Relaxed structures from a DFT study of a P vacancy near the interface of Al2O3 on In-terminated InP(001)

They can include metastable forms and reference structures, such as a clean host or a free molecule. Learned potentials proposed many of the starting structures, and made any amorphous part.

A periodic cell (Al116H4In112O196P95, net moment 1 μB), relaxed in HSE06:
523
Lattice="11.8136 11.8136 0 -11.8136 11.8136 0 0.3338 0.4991 31.6408" pbc="T T T"
In -5.365 5.736 0.009
In -5.393 17.524 0.019
In -2.828 3.073 0.148
O -3.925 10.845 0.102
O 7.864 10.817 0.109
In -11.293 11.95 0.073
In 0.503 11.961 0.091
In 2.748 3.323 0.236
In -0.339 6.353 0.187
In -2.836 14.884 0.161
In 2.732 15.138 0.247
In -0.319 18.122 0.172
In 6.071 11.849 0.437
In -5.723 11.858 0.447
In 8.909 9.215 0.897
In -2.865 9.281 0.937
In -8.869 9.1 0.986
In 2.931 9.109 0.989
P 4.51 4.751 1.578
P 4.54 16.557 1.558
P -1.524 4.665 1.698
P -4.39 13.605 1.733
P 7.431 13.585 1.703
P -1.525 16.472 1.708
P 1.542 1.712 1.827
P -4.468 7.508 1.773
P 7.312 7.479 1.785
P 1.345 7.451 1.855
P 10.633 10.752 1.866
P -1.187 10.853 1.939
P 1.52 13.548 1.851
P 1.374 19.232 1.85
P -7.256 10.641 2.045
P 4.544 10.648 2.049
In 0.007 3.203 3.184
In 3.04 6.085 3.215
In 8.97 12.11 3.209
In -0.037 15.007 3.228
In -5.913 15.095 3.172
In 5.923 15.082 3.15
In 3.112 17.907 3.199
In -2.954 6.107 3.263
In 0.042 9.146 3.341
In -2.834 12.231 3.326
In -2.991 17.875 3.265
In 0.053 20.92 3.319
In -5.808 9.015 3.367
In 5.965 8.989 3.367
In -8.834 12.147 3.387
In 2.969 12.155 3.394
P -1.442 1.771 4.744
P -4.415 4.645 4.74
P 1.535 4.628 4.688
P -1.451 7.601 4.728
P -4.302 10.599 4.711
P 7.506 10.556 4.683
P 4.558 13.588 4.741
P 1.605 16.401 4.667
P -1.463 19.37 4.74
P -7.362 7.597 4.783
P 4.379 7.612 4.769
P -10.257 10.556 4.797
P 1.529 10.606 4.817
P -7.283 13.599 4.755
P -4.438 16.46 4.778
P -1.506 13.778 4.934
In 0.326 18.107 5.994
In 0.029 0.249 6.194
In -2.92 3.201 6.229
In 2.998 3.2 6.224
In -5.843 6.134 6.231
In 0.071 6.134 6.17
In 5.905 6.155 6.198
In -2.875 9.113 6.22
In 8.904 9.08 6.227
In 6.007 12.026 6.173
In -5.789 12.086 6.187
In 0.012 12.136 6.212
In 3.049 14.981 6.248
In -8.765 9.127 6.266
In 2.983 9.125 6.277
In -2.905 15.354 6.566
P 1.52 1.704 7.68
P -1.415 4.675 7.674
P 4.469 4.659 7.703
P -4.369 7.636 7.683
P 1.509 7.61 7.697
P 7.431 7.582 7.662
P -7.279 10.609 7.696
P -1.42 10.6 7.689
P 4.526 10.575 7.686
P 10.392 10.558 7.673
P 1.549 13.535 7.697
P 7.448 13.502 7.693
P -4.36 13.551 7.724
P 4.506 16.473 7.706
P 1.567 19.428 7.731
In -2.885 17.595 8.794
In 0.012 15.131 9.026
In -2.882 6.157 9.15
In 0.043 3.181 9.156
In 2.995 6.131 9.159
In -5.835 9.104 9.174
In 0.037 9.105 9.156
In 5.977 9.063 9.156
In -8.837 12.024 9.156
In 3.023 12.043 9.157
In 8.922 12.024 9.164
In -2.887 12.066 9.185
In -5.895 14.964 9.189
In 5.979 14.986 9.17
In 3.042 17.92 9.196
In -0.02 20.849 9.167
P -1.494 19.212 10.458
P -4.356 4.676 10.623
P 1.501 4.677 10.635
P -7.3 7.601 10.643
P -1.416 7.618 10.648
P 4.493 7.585 10.629
P 7.457 10.528 10.629
P -4.361 10.572 10.65
P 1.518 10.579 10.624
P -7.38 13.499 10.648
P 4.498 13.516 10.637
P 10.402 13.5 10.638
P -1.374 13.564 10.593
P -4.366 16.455 10.586
P 1.528 16.478 10.629
P 1.48 22.343 10.61
In -2.889 20.757 12.002
In -2.874 3.2 12.086
In 2.967 3.192 12.092
In -5.814 6.136 12.139
In 0.046 6.14 12.145
In 6 6.118 12.099
In -2.901 9.079 12.119
In 2.972 9.053 12.052
In 6.002 12.045 12.088
In 11.85 12.004 12.137
In -5.842 12.065 12.099
In 0.05 12.063 12.116
In -2.88 15.004 12.061
In 3.003 15.001 12.083
In 0.029 17.935 12.09
In 2.959 20.858 12.057
P -7.361 10.529 13.467
P 4.471 10.529 13.464
P 10.332 10.467 13.537
P -4.355 13.567 13.549
P 1.485 1.748 13.579
P -1.415 4.639 13.621
P 4.485 4.636 13.556
P -4.314 7.581 13.64
P 1.521 7.632 13.617
P -1.451 10.562 13.594
P 1.512 13.58 13.581
P 7.468 13.556 13.551
P -1.416 16.443 13.601
P 4.497 16.451 13.573
P -4.314 19.364 13.611
P 1.497 19.422 13.591
In 5.997 9.142 14.937
In -8.79 12.042 14.908
In 3.04 12.044 14.902
In 3.007 6.098 15.027
In -5.837 9.156 14.956
In 8.915 12.041 15.008
In -2.907 12.092 15.044
In 2.994 17.909 15.019
In -0.041 9.039 15.1
In -5.873 14.976 15.052
In 0.026 15.002 15.146
In 5.956 14.971 15.061
In -2.855 17.865 15.148
In -0.051 20.827 15.088
In 0.02 3.175 15.155
In -2.854 6.069 15.164
P 4.609 7.569 16.42
P 1.413 10.737 16.372
P 7.273 10.745 16.444
P -7.177 13.273 16.441
P 4.645 13.272 16.446
P 4.594 19.381 16.421
P 1.392 22.539 16.364
P -4.548 10.76 16.452
P 1.56 4.68 16.576
P 10.387 13.422 16.604
P -1.42 13.458 16.624
P -4.391 16.378 16.621
P 7.431 16.381 16.628
P 1.561 16.495 16.578
P -1.315 7.452 16.72
P -1.323 19.248 16.715
In 2.962 9.095 17.433
In 2.947 20.907 17.431
In -3.015 9.102 17.519
In 8.804 9.094 17.523
In 3.039 14.73 17.65
In -8.778 14.729 17.651
In -5.509 6.419 17.954
In 6.311 6.417 17.956
In -2.997 14.774 18.143
In 8.821 14.751 18.129
In 0.299 0.436 18.159
In 0.303 12.257 18.157
In 0.478 6.148 18.449
O 1.486 7.934 18.357
In 0.469 17.96 18.446
O 1.477 19.746 18.359
In -5.782 12.144 18.455
In 6.033 12.138 18.454
O -4.537 8.095 18.581
O 7.284 8.091 18.589
O 1.483 2.022 18.771
O 1.488 13.839 18.773
O -4.066 13.201 19.142
O 7.747 13.194 19.142
O -7.411 15.111 19.159
O 4.407 15.111 19.158
H -2.201 3.979 19.257
O -9.132 10.111 19.294
O 2.69 10.109 19.298
O -3.198 10.207 19.34
O 8.617 10.207 19.34
H -2.234 15.83 19.277
O 3.333 5.964 19.677
Al 1.309 8.981 19.743
O 3.335 17.777 19.675
Al 1.303 20.793 19.744
O -6.187 10.241 19.802
O 5.631 10.242 19.8
O -7.511 12.473 19.755
O 4.305 12.473 19.757
O 0.659 4.579 19.901
Al -4.689 9.274 19.907
Al 7.128 9.274 19.909
O 0.655 16.395 19.901
Al 4.553 4.8 20.004
O -0.389 9.338 20.006
Al 4.555 16.614 20.003
O -5.787 17.619 19.955
O 6.028 17.621 19.953
O -0.395 21.152 20.009
O -0.317 11.784 20.069
O 11.494 11.785 20.073
Al 1.088 2.903 20.235
Al 1.089 14.72 20.235
Al -1.734 10.634 20.317
Al 10.078 10.636 20.321
Al -7.853 10.822 20.316
Al 3.965 10.823 20.32
O -0.121 6.926 20.616
O -0.125 18.741 20.618
Al -7.469 14.024 20.746
Al 4.347 14.025 20.745
O -0.434 2.452 21.011
Al -3.888 13.219 20.955
Al 7.925 13.218 20.956
O -0.433 14.264 21.011
O 2.236 8.305 21.101
O -5.599 13.979 21.124
O 6.216 13.979 21.125
Al 3.038 18.591 21.148
O 2.236 20.118 21.099
O 2.557 2.911 21.229
Al 3.038 6.778 21.151
O 2.559 14.727 21.227
O -2.323 12.243 21.327
O 9.489 12.245 21.331
Al 0.392 5.476 21.388
O -4.692 8.209 21.372
O 7.12 8.21 21.375
Al 0.39 17.292 21.388
Al -5.657 6.693 21.526
Al 6.155 6.692 21.528
Al -0.872 8.32 21.495
Al -0.877 20.134 21.497
O -2.277 9.515 21.589
O -7.105 15.808 21.59
O 4.711 15.808 21.589
O -2.282 21.332 21.593
O -3.316 14.855 21.694
O 8.497 14.857 21.693
Al -0.474 12.588 21.78
Al 11.336 12.593 21.789
O -8.668 10.63 21.977
O 3.148 10.63 21.98
Al -1.593 3.237 22.136
O 2.055 5.622 22.133
O 4.496 6.882 22.136
O 7.267 11.95 22.145
O -4.545 11.951 22.144
Al -1.592 15.049 22.136
Al -5.157 15.469 22.124
Al 6.658 15.47 22.124
O 2.055 17.436 22.131
O 4.497 18.694 22.133
O -7.574 12.961 22.343
O 4.239 12.964 22.344
O -0.939 4.871 22.401
O -0.94 16.684 22.399
O -10.613 12.699 22.549
O 1.202 12.7 22.547
O -4.939 17.236 22.547
O 6.875 17.236 22.546
Al 3.017 4.056 22.593
O -1.984 7.369 22.631
Al 2.125 9.238 22.622
Al 3.018 15.869 22.591
O -1.989 19.183 22.633
Al 2.125 21.05 22.619
Al -3.377 8.549 22.669
Al 8.432 8.549 22.674
O 0.308 9.032 22.683
O 0.308 20.845 22.682
Al -5.9 12.87 22.814
Al 5.913 12.871 22.815
Al -2.898 11.51 23.006
Al 8.913 11.508 23.008
Al -8.999 12.113 22.994
Al 2.816 12.115 22.995
O -1.001 11.444 23.189
O 10.809 11.442 23.193
O -0.887 2.287 23.455
O -0.885 14.108 23.46
O -5.357 14.472 23.57
O 6.457 14.473 23.571
Al -1.62 17.819 23.65
Al -1.618 6.006 23.651
O 1.566 3.704 23.771
O 2.85 8.085 23.783
O -3.307 9.967 23.843
O 8.502 9.966 23.848
O 1.568 15.517 23.768
O 2.851 19.898 23.778
O 4.097 4.734 23.875
O 4.1 16.544 23.873
Al 0.982 2.019 23.954
Al 3.776 6.546 23.975
O -4.245 7.696 24.019
O 7.563 7.696 24.022
Al -0.08 10.205 23.971
Al 0.978 13.834 23.952
Al 3.779 18.358 23.971
Al -0.08 22.018 23.971
Al -4.643 6.008 24.244
O 1.75 10.313 24.227
O -3.033 12.91 24.16
O 8.778 12.909 24.163
Al -4.643 17.82 24.245
O 1.751 22.127 24.224
O -2.94 5.189 24.452
O -9.071 13.019 24.544
O 2.743 13.017 24.546
O -2.941 17.001 24.452
O -0.149 6.34 24.605
O -5.711 12.237 24.59
O 6.1 12.238 24.592
O -0.149 18.154 24.6
Al -4.535 13.539 24.795
Al 7.277 13.54 24.799
Al 1.133 5.087 24.871
O 5.268 6.836 24.866
Al 1.134 16.901 24.866
O 5.273 18.651 24.858
Al -1.583 13.46 25.114
Al 10.229 13.457 25.115
Al 2.36 8.954 25.244
Al 2.362 20.766 25.24
Al -3.676 8.955 25.282
Al 8.134 8.953 25.286
O 0.201 1.423 25.419
O 2.565 5.94 25.39
O -0.853 9.565 25.415
O 0.202 13.237 25.42
Al -6.836 16.366 25.396
Al 4.983 16.357 25.39
O -5.094 16.569 25.418
O 6.722 16.568 25.416
O 2.567 17.753 25.382
O -0.854 21.375 25.413
O -5.488 9.57 25.589
O 6.323 9.568 25.596
O -2.408 7.59 25.76
O -2.41 19.402 25.758
Al -3.359 4.134 25.909
Al -0.493 7.759 25.877
Al -3.362 15.946 25.909
Al -0.493 19.571 25.872
O -1.659 3.325 25.992
Al -6.44 8.164 26.047
O -1.66 15.139 25.993
Al 5.371 8.162 26.056
Al -5.769 11.246 26.069
Al 6.044 11.246 26.07
Al -8.167 13.205 26.063
Al 3.645 13.203 26.064
O -7.259 14.778 26.138
O 4.558 14.773 26.138
O -4.039 14.308 26.238
O 7.776 14.309 26.241
O 1.206 8.309 26.38
O 3.69 8.746 26.36
O 1.207 20.121 26.374
O 3.693 20.556 26.354
O 0.994 4.282 26.459
O -2.124 12.288 26.504
O 9.689 12.285 26.507
O 0.996 16.095 26.454
O -7.278 11.823 26.75
O 4.535 11.823 26.755
O -3.257 9.73 26.886
O 8.557 9.725 26.891
Al -1.579 10.525 26.884
Al 10.234 10.521 26.884
Al 0.712 0.978 27.002
O 4.455 5.325 27.019
Al 0.712 12.794 27.004
O 4.46 17.135 27.01
Al 2.579 16.899 27.139
Al 2.572 5.089 27.15
O -0.757 6.546 27.215
Al -2.522 6.655 27.246
O -5.289 7.461 27.249
Al -0.441 15.41 27.249
O -0.757 18.354 27.206
Al -2.521 18.462 27.241
O 0.212 22.992 27.246
Al -0.442 3.595 27.253
O 6.523 7.459 27.257
O 0.211 11.183 27.253
O -9.461 13.248 27.31
O 2.352 13.251 27.313
O -3.211 5.062 27.446
O -4.913 12.091 27.422
O 6.9 12.092 27.422
O -3.213 16.871 27.447
Al -3.427 13.114 27.599
Al 8.386 13.114 27.602
Al 2.56 8.089 27.748
Al 2.566 19.899 27.74
Al -7.045 15.46 27.897
Al 4.771 15.462 27.895
O -0.306 1.999 28.055
O 1.888 6.431 28.12
O -0.304 13.817 28.057
O 1.898 18.24 28.105
Al -4.182 8.876 28.245
Al 5.515 6.33 28.272
Al 7.639 8.866 28.254
Al 5.519 18.144 28.264
O 3.03 3.793 28.373
O -1.03 9.44 28.425
O 3.033 15.61 28.369
O -1.024 21.244 28.422
O 4.121 7.554 28.541
Al -6.456 12.177 28.542
Al 5.355 12.184 28.541
O 4.124 19.362 28.535
Al 0.234 6.142 28.577
O -5.749 9.692 28.627
O 6.081 9.684 28.65
O -6.964 13.893 28.635
O 4.85 13.899 28.641
O -5.697 16.446 28.648
O 6.119 16.448 28.645
Al 0.246 17.953 28.56
O -3.002 7.491 28.665
O -2.996 19.294 28.664
O -0.164 4.435 28.831
Al 0.377 10.38 28.785
O -3.294 14.506 28.757
O 8.521 14.508 28.757
O -0.163 16.251 28.826
O 1.976 21.343 28.848
Al 0.384 22.185 28.775
O 1.967 9.535 28.858
Al -8.78 13.736 28.938
Al 3.031 13.743 28.942
Al -3.97 16.079 28.918
Al 7.846 16.082 28.915
O 9.185 12.15 29.06
O -2.626 12.151 29.052
O -8.151 11.947 29.336
O 3.66 11.954 29.338
Al -1.172 13.049 29.43
Al 10.645 13.041 29.429
Al -6.665 8.557 29.56
Al 5.146 8.557 29.572
Al -1.835 8.428 29.681
O -3.365 9.562 29.748
Al -1.819 20.219 29.675
O -0.391 7.107 29.833
O 8.469 9.554 29.756
O -0.349 18.93 29.817
O -5.734 7.092 29.939
O 6.07 7.085 29.95
O -0.044 11.723 29.921
O -0.038 23.526 29.911
Al -8.811 10.503 29.961
Al 2.996 10.513 29.967
Al -3.797 11.223 29.989
Al 8.012 11.212 29.989
O -5.394 12.043 30.038
O 6.419 12.042 30.03
O 1.714 2.146 30.147
Al 0.555 3.497 30.183
O 1.713 13.973 30.156
Al 0.547 15.316 30.182
O -3.72 4.841 30.628
O -3.73 16.645 30.635
O -0.926 2.497 30.731
O -7.667 9.37 30.706
O 4.139 9.379 30.71
O -0.932 14.32 30.731
H -7.551 14.848 30.868
H 4.247 14.843 30.884
O 1.274 4.729 31.211
O 1.261 16.557 31.21
O -1.432 8.52 31.43
O -9.707 10.837 31.429
O 2.1 10.858 31.434
O -1.459 20.25 31.43
